compound, space group, system, observed, method, computed band gap E_g [eV]
Fe3B, #62, [001] axis strained uniaxially by +1%, -, HSE06, 0.00
Cu3Au-type TiIr3, -, pressure: 6 GPa, -, MS-B86bl, 0.00
C7H6ClNO2, #2, pressure: 1.5 GPa, -, HSE06+D3, 4.58
HfPdPb, #62, -, -, BLYP, 0.00
ZrTiIr4Cu2, P4/mmm, "+2% biaxial strain in the (100) plane, other dimensions held", -, r2SCAN, 0.00
Zr4Te5S, C2/m, +3% biaxial strain in the (010) plane, -, LDA, 0.00
Ge2Si, I4/mmm, -, -, HSEsol, 0.00
ordered In0.6Ga0.4As, #5, using the In3Ga2P5 cell parameters, -, HSE06, 1.44
CoPtBr6, #12, alternating spin-up and spin-down (001) planes, -, rVV10, 0.52
As4S3, #166, -, -, TASK, 0.29
Cu2AlIn5P4S4, I-42m, -, -, HSE06, 1.42
Ba3Mn2O3S4, #173, using the Ba3V2O3S4 cell parameters, -, r2SCAN, 0.00
Au5Al3, #65, using the Pt5Al3 cell parameters, -, HSE12s+SOC, 0.00
CoCu5, #65, pressure: 5 GPa, -, WC, 0.00
Al2Ga3P4As, #160, -, -, PBEsol, 1.29
CO2, #60, -, -, evGW@r2SCAN, 11.61
Zr3Ti3Sn2Pb, #189, -, -, HISS+SOC, 0.00
IrN2, P21/c, -, -, HSE12s, 1.03
TiCo5As, #123, -, -, optPBE-vdW, 0.00
ordered Mg0.4Hg0.6Te, #119, "biaxial ε_∥ = -0.8%, (001) plane", -, TASK, 1.08
Ta4Rh5P5, #82, pressure: 4 GPa, -, PBE0, 2.31
WC-type NbN, #187, +1.5% [1-100]/[0001] shear strain, "unstrained NbN (phase not stated): band gap = 0 eV (a metal, no gap)", HSE12, 0.00
Zn2SnGeAs4, #5, -, -, HSE06, 0.89
In4GaB2As7, #44, -, -, LDA, 0.00
ordered In1.5Al0.5O3, #36, using the Lu3AlO6 cell parameters, -, HSE06, 1.63
V2Re7, P-3m1, -0.8% biaxial strain in the (0001) plane, -, r2SCAN, 0.00
MoTiGaC, #164, using the MoCrGaC cell parameters, -, HSE06, 0.00
Sc2GeSe4, #12, -, -, TPSSh, 1.02
Bi3AsTe6, #160, -, -, HSE06, 0.60
TiZnCd2In3, #12, -, -, vdW-DF, 0.00
Cd4HgTe2Se3, #8, "biaxial ε_∥ = +1.5%, (100) plane", -, HSE06, 0.47
Ta2Pt, #139, -, -, vdW-DF-C09, 0.00